DFT-PBE run on (11-20)-oriented Cs2O surface [R-3m], slab thickness = 8.5 Å finished: surface energy γ = 0.1 J m⁻²